Simulation summary

The Mg_Hf-Ta_Hf complex in ferroelectric orthorhombic hafnium(IV) oxide (charge 0, spin 1/2, about C1 symmetry, nucleus: Mg with 7 O at 2.10 to 2.44 Å, part of the defect, 2.1 Å from the atom with the most spin) was studied in DD-PBE0 on HSE06 geometries (remark: this charge is never the stable one; the electron may be partly the host's own), where its ²⁵Mg quadrupolar coupling constant CQ equals 8.44 MHz and its spin density integrated over the atom's Voronoi cell equals -0.004 electrons.

Nb on Mg's site in MgO (Fm-3m) (charge +2, spin 1/2, about D4h symmetry, nucleus: Mg with 6 O at 2.05 to 2.15 Å, 3.04 Å from the atom with the most spin, mean of 4 alike) was studied in r2SCAN on HSE06 geometries, where its ²⁵Mg quadrupolar coupling constant CQ equals -1.67 MHz and its spin density integrated over the atom's Voronoi cell equals 0.003 electrons.

The Mg_Si-Mg_Si complex in 4H-carborundum (4H polytype, charge +1, spin 5/2, on the hexagonal site of Si and the quasi-cubic site of Si, about Cs symmetry, nucleus: Mg with 4 C at 2.08 to 2.13 Å, part of the defect, 2.08 Å from the atom with the most spin, mean of 2 alike) was studied in r2SCAN on HSE06 geometries, where its ²⁵Mg quadrupolar coupling constant CQ equals -5.56 MHz and its spin density integrated over the atom's Voronoi cell equals 0.128 electrons.

Within DFT-HSE06, the Be_C-Mg_C complex in cubic carbon (C) (Fd-3m) (charge +1, spin 1/2, about Cs symmetry, nucleus: Mg with 1 Be at 1.91 Å and 8 C at 2.02 to 2.58 Å, part of the defect, 2.02 Å from the atom with the most spin) is found to have a ²⁵Mg quadrupolar coupling constant CQ of -17.4 MHz, a ηQ of 0.30, a spin density integrated over the atom's Voronoi cell of 0.053 electrons, a s-orbital spin population in the atom's PAW sphere of -0.001 electrons, a net p-electron spin within the atom's projector augmented-wave sphere of 0.018 electrons and an integrated d spin density inside the atomic PAW sphere of 0.017 electrons.

C on N's site next to Mg on B's site in h-BN (P63/mmc) (at the measured lattice, charge +1, spin 1/2, about Cs symmetry, nucleus: Mg with 3 N at 2.01 to 2.10 Å and 1 C at 2.10 Å, part of the defect, 2.01 Å from the atom with the most spin) was studied in DFT-HSE06, where its ²⁵Mg quadrupolar coupling constant CQ equals -13.5 MHz, its ηQ equals 0.15, its spin density integrated over the atom's Voronoi cell equals 0.007 electrons, its s-orbital spin population in the atom's PAW sphere equals -0.003 electrons, its net p-electron spin within the atom's projector augmented-wave sphere equals 0.002 electrons and its integrated d spin density inside the atomic PAW sphere equals 0.004 electrons.